Computed values

MoOCl<sub>4</sub> adsorption complex on clean Cu(111), molecularly adsorbed at 1.14 per nm² by r2SCAN+rVV10 (remark: at best metastable, as a reacted form is lower in r2SCAN+rVV10) -> shortest Mo-Cu bond length between adsorbate and surface 3.08 Å, shortest Cl-Cu bond length between adsorbate and surface 2.35 Å, largest change in d(Mo–Cl) from the free to the adsorbed molecule 0.150 Å, largest change in d(Mo–O) from the free to the adsorbed molecule -0.005 Å